Fe1 Hf2 In1 O6 (P2₁/c) by r²SCAN+U -> max. atomic moment 3.28 μB, energy advantage of parallel spin alignment over the best alternative arrangement -63 meV per magnetic atom
N5 Ti2 V3 (C2/m) by r²SCAN -> net magnetization 0.00 μ_B/atom
chalcopyrite MgGeAs₂ by rev-vdW-DF2 -> average volume per atom 25.1 Å3/atom
N1 Nb4 P3 (P6̄m2) by r²SCAN+rVV10 -> ΔEf -1.09 eV/atom